Substitutional oxygen on the selenium site (OSe) in MgSe₄Zn₃ (P4̄3m) (ordered alloy, under the most favorable growth conditions for the defect, Δμ_O = -3.04 eV and Δμ_Se = -0.04 eV relative to the elemental phases) was studied in r2SCAN with HSE06 band edges (remark: not checked against measurements), where its charge-state +2 formation energy (EF at the VB maximum) equals 3.15 eV, its charge-state 0 formation energy (EF at the VB maximum) equals 2.18 eV, its charge-state -1 formation energy (EF at the VB maximum) equals 5.39 eV, its charge-state -2 formation energy (EF at the VB maximum) equals 8.19 eV and its ΔHf (EF = E_VBM + Eg/2) equals 2.18 eV.
Within PBE0-D3(BJ)/SMD//B3LYP-D4, Si–Ge oxidation by H₂O₂(aq) in SiGe modeled as the Si(GeH₃)(OH)₂-GeH₃ cluster (1 extra explicit H2O, etchant concentration 1 mol/L, multi-step oxidative route) (remark: this method missed its lab check; ωB97M-V's barriers for Ge and SiGe are far above those from measured etch rates) is found to have a Gibbs energy of activation at 25 °C taken as the largest increase from the reactants or any preceding minimum of 102.0 kJ/mol and a log10 of the reaction rate per bond in 1/s from the Eyring equation at 25 °C with 1 M etchant of -5.1.
the cleavage of the Si–H bond in Si(SiH₃)₂(OH)-H (Si cluster model) by aqueous OH⁻ (3 extra explicit H2O, [etchant] = 1 M, associative alternative to the lowest pathway found) was studied in r2SCAN-D4/SMD//B3LYP-D4 (remark: this method missed its lab check; rough, as a constrained structure stands in for a saddle), where its Gibbs energy of activation at 25 °C taken as the largest increase from the reactants or any preceding minimum equals 47.0 kJ/mol.
Within TASK, an interstitial H atom near the interface of a HfSiO₄ layer on Si(001) (0.2 Å into the amorphous HfSiO4 from interface 2, the lower (001) face of Si against HfSiO4, bonded to 2 Si at charge +1, bonded to 1 Si at charge -1) (remark: one site in one model; the same calculation in HSE06 missed its lab check) is found to have an E(+1/0) − EV, with EV of Si of 0.18 eV and an E(0/-1) − EV, with EV of Si of 0.40 eV.
Substitutional silicon on the magnesium site (SiMg) in MgSe₈Zn₇ (F4̄3m) (chemically ordered alloy) was studied in DFT (r2SCAN) (remark: this charge state isn't settled), where its d_min(Si–Se), q = +2 equals 2.32 angstrom, its distance of the Si atom from the lattice site, charge +2 equals 0.01 angstrom, its d_min(Si–Se), q = +1 equals 2.42 angstrom, its distance of the Si atom from the lattice site, charge +1 equals 0.13 angstrom, its d_min(Si–Se), q = 0 equals 2.43 angstrom and its distance of the Si atom from the lattice site, charge 0 equals 1.56 angstrom.
Interstitial zinc (Znᵢ) in α-gallium oxide (R3̄c) (direction-averaged, q = +2, n_def = 1e20 cm⁻³, carrier-phonon scattering not included) was studied in PBEsol (partly with r2SCAN force constants) + T-matrix and Boltzmann transport (remark: the same calculation in r2SCAN missed its lab check on dopants that give free carriers; the defect's scattering is probably a little low), where its κL (300 K, massless defect, IFC perturbation only) equals 12.2 W/m-K.
An O atom (bonded to 2 Ga and 1 Zn; to 2 Ga and 2 Zn without the defect; 3.10 Å from the defect) at interstitial H (charge -1; as H on metal; nearest metals In at 1.8 Å, Ga at 1.9 Å, Ga at 2.7 Å, Ga at 3.2 Å and In at 3.2 Å) in amorphous indium gallium zinc oxide with an atomic ratio of In:Ga:Zn = 2:1:1 was studied in DFT (r2SCAN) (remark: not checked against measurements; a learned potential made the glass; the structure isn't a minimum in HSE06; usually not the lowest form at this charge; includes a lasting rearrangement of the glass; without the cell's charged background, about 0.2 eV higher per unit of positive charge; with the core hole its sign may differ), where its initial-state O 1s core-level binding energy shift relative to the O average in the defect-free film equals 0.13 eV and its defect-induced initial-state shift in the O 1s binding energy of the same atom equals -0.19 eV.
Substitutional gold on the indium site (AuIn) in indium phosphide (charge +1, spin 3/2, about Td symmetry, nucleus: In with 4 P at 2.55 to 2.59 Å, 4.14 Å from the atom with the most spin, mean of 12 alike) was studied in r2SCAN on HSE06 geometries (remark: the ground state is unsure; the isotropic part lacks core polarization; in a test radical the isotropic part was over 25% off the all-electron value), where its A_iso(¹¹⁵In) equals -12.9 MHz and its ¹¹⁵In anisotropic HF coupling A_aniso (A∥ = A_iso + 2A_aniso) equals 2.70 MHz.
the metathesis reaction HfCl₄ + Ga(CH₃)₃ → Hf(CH₃)Cl₃ + Ga(CH₃)₂Cl in the gas phase was studied in ωB97X-D3(BJ), where its reacting Hf-Cl bond length in reactant 1 equals 2.31 angstrom, its first-reactant Mayer bond order for the Hf–Cl bond that undergoes reaction equals 1.17, its Hirshfeld charge of Hf in the first reactant equals 0.66 e, its internuclear distance of the reacting Ga–C bond in the second reactant equals 1.97 angstrom, its MBO of the reacting Ga–C bond in reactant 2 equals 1.03 and its Hirshfeld charge on Ga in the second reactant equals 0.52 e.
HfO₂:(Y,H) in the polar Pca2₁ phase, 6.25% cation-site Y and 3.12% anion-site H (fully relaxed, one Hf₃₀Y₂O₆₂H₂ SQS, uniform switching through the tetragonal P4_2/nmc structure) was studied in DFT (r2SCAN) (remark: the same calculation in r2SCAN+rVV10 missed its lab check; real films switch at far lower fields), where its intrinsic coercive field from the maximum slope of the switching path, forward equals 16.2 MV/cm and its ideal coercive field from the steepest point of the switching energy profile, backward equals 14.6 MV/cm.
Within LAK on r2SCAN geometries, MgZnO₂:Ce (space group Pmc2₁) with Ce substituting 12.5% of Zn, [Ce_Zn] = 2.6×10²¹ cm⁻³ (ordered alloy, neutral dopants in a periodic supercell, undoped r2SCAN lattice parameters, without SOC) (remark: not checked against measurements) is found to have a mean energy of the minority-spin Ce f level in the conduction band (above the valence band edge) of 6.39 eV, a bottom of the minority-spin Ce f level in the conduction band (above the valence band edge) of 5.20 eV, a top of the minority-spin Ce f level in the conduction band (above the valence band edge) of 8.58 eV, a filling of the minority-spin Ce f level in the conduction band of 0.0 % and a share on Ce of the minority-spin Ce f level in the conduction band of 75 %.
Er on B's site in Al7BN8 (Cm) (an ordered alloy, with the pure elements as reservoirs) was studied in hybrid DFT (HSE06) (remark: the guest's 4f shell is frozen; not checked against measurements), where its ΔHf (EF = E_VBM + Eg/2) equals -2.24 eV, its lowest-formation-energy charge state at midgap equals 0.00 e and its charge-state 0 formation energy (EF at the VB maximum) equals -2.24 eV.
Within PBEsol on rescaled r2SCAN geometries, He bound to the Al vacancy in titanium aluminide (P4/mmm) (He trapped near a single Ti_Al antisite, 5 Ti/7 Al coordination, vacancy formation counted, referenced to He(g) and pure Al) (remark: not checked against measurements; run without spin, though r2SCAN would give the crystal moments) is found to have a solution energy E_sol excluding zero-point energy of 4.07 eV and a dissolution energy with r2SCAN zero-point correction of 4.14 eV.
Tc at the Ga position in InGaZnO<sub>4</sub> (P2/m, No. 10) (Ga and Zn ordered in rows, charge +1, spin 3/2, about Cs symmetry, nucleus: Ga with 5 O at 1.86 to 2.21 Å, 3.41 Å from the atom with the most spin, mean of 2 alike) was studied in DD-PBE0 on HSE06 geometries, where its ⁶⁹Ga nuclear quadrupole coupling eQV_zz/h equals 13.6 MHz and its net unpaired spin inside the atomic Voronoi polyhedron equals 0.012 electrons.
Within DFT (r2SCAN), Zr in the fcc-Cu Σ9(111)/(1̄1̄5)[11̄0] asymmetric tilt GB (1 solute atom per 1.00 nm²) (remark: this method missed its lab check) is found to have a min E_seg vs. substitutional solute in bulk Cu (E_seg < 0: segregation favored) of -0.81 eV.
Within HSE06 on r2SCAN geometries, cadmium-doped GaAlAs₂ (P-4m2) with [Cd_Ga] = 1.4×10²¹ cm⁻³ (12.5% of that sublattice) (ordered alloy, neutral dopants in a periodic supercell, undoped r2SCAN lattice parameters, without SOC) (remark: not checked against measurements) is found to have a depth of the Fermi level below the VBM of 0.253 eV and a conduction band edge energy measured from the Fermi level of 2.087 eV.
Within hybrid DFT (HSE06), the zinc-hydrogen pair (Zn(Al)–Hᵢ) in alpha-alumina (R3̄c) (μ_tot(q = +2) = 2 μB, μ_tot(q = +1) = 1 μB) (remark: it has rearranged away from the named sites; such values missed their lab check) is found to have a relaxation energy in charge state +1, from the equilibrium geometry of charge state +2 of 1.30 eV.
Within transition-state theory on RPBE with PBEsol's prefactor, a single Ti adatom at an A step (with a square microfacet) of Hf(0001) (remark: the same calculation in r2SCAN+rVV10 missed its lab check on barriers; the slab's magnetism may be an artefact) is found to have a rate constant k(25 °C) per path for hops along the step's lower edge of 58000 s⁻¹, a rate constant k(100 °C) per path for hops along the step's lower edge of 2.3e+06 s⁻¹, a rate constant k(250 °C) per path for hops along the step's lower edge of 1.5e+08 s⁻¹ and a rate constant k(400 °C) per path for hops along the step's lower edge of 1.5e+09 s⁻¹.
The aluminum-hydrogen pair (Al(Hf)–Hᵢ) in o-hafnium oxide (Pca2₁) (charge +1, spin 1/2, about C1 symmetry, nucleus: Hf with 7 O at 2.08 to 2.28 Å, 3.46 Å from the atom with the most spin) was studied in hybrid DFT (HSE06) (remark: a lower, rearranged state exists; the electron may be partly the host's own; the isotropic part lacks core polarization), where its isotropic component of the ¹⁷⁷Hf hyperfine tensor equals -10.0 MHz and its ¹⁷⁷Hf anisotropic hyperfine parameter b (A∥ = a + 2b) equals -0.30 MHz.
Within r2SCAN on r2SCAN+rVV10 geometries, one Ne atom in Al₂SiO₅ (amorphous) (at one cell's bottleneck, in a ring of 4 Al, 2 Si and 6 O atoms, centred 1.43 Å from the nearest atom of the undisturbed glass, closest contact Ne to O 2.23 Å) (remark: not checked against measurements; a learned potential made the glass) is found to have an energy barrier for permeation from the gas phase to the highest saddle point on the most favourable path through the glass of 1.99 eV.
Within RPBE, diffusion of the interstitial H along the coincidence interface of tetragonal MoSi2(110) with N-terminated TiN(111) (4:9 surface unit cells, twist angle 0.1°, in-plane strain in TiN of 0.9% and 0.6%) (remark: the same calculation in r2SCAN missed its lab check; an idealized interface) is found to have a segregation energy of the defect from the MoSi₂ lattice interior (negative = trapped at the boundary) of -1.29 eV.
Within rev-vdW-DF2, a 5-atom rhenium cluster adsorbed on the α-cristobalite SiO₂(101) surface bearing 2.4 trimethylsiloxy and 2.4 OH groups per nm² (minimum-energy configuration found, non-reacted with the surface) (remark: the same calculation in r2SCAN+rVV10 missed its lab check; may include a change of the surface itself; an atom lies within the surface; rests on an intact structure that is metastable against reacting with the surface) is found to have a formation energy per atom relative to the bulk metal of 3.90 eV and an Eb = (E_slab + n E_atom − E_cluster/slab)/n of 4.18 eV.
Within DFT (r2SCAN), the Σ3 symmetric tilt grain boundary with (111) boundary plane and [11̄0] tilt axis in CsCl-type RuAl (tensile loading along the GB normal, 0 K, lateral cell constrained, 28 sites, minimum in-plane width 4.2 Å, GBs 12 Å apart, E_cut = 450 eV, strain referred to the clean bicrystal length) is found to have a distance between the Al-Ru neighbours that the load stretches most (at the highest stress) of 3.33 Å, a radius of the largest void, to the nearest nucleus, at the highest stress of 2.4 angstrom and a largest shear offset between neighbouring atoms at the highest stress of 0.0 angstrom.
Zn2SnO4 (P4122) with Sb on 3.12% of the Zn sites (7.7×10²⁰ cm⁻³) (periodic array of neutral dopants, site beside 4 O, at the undoped r2SCAN lattice, site symmetry 2, no spin-orbit coupling) was studied in LAK on r2SCAN geometries (remark: not checked against measurements), where its calculated in-gap impurity band centroid above the valence band edge equals 1.03 eV, its calculated lowest energy of the dopant-induced band in the gap, referenced to the top of the valence band equals 0.80 eV, its calculated top of the impurity band in the band gap, measured from the valence band maximum equals 1.09 eV, its in-gap impurity band (IB) occupancy equals 100 %, its proportion of the impurity-induced gap states residing on antimony equals 29 % and its in-gap IB weight on the NN atoms of Sb equals 47 %.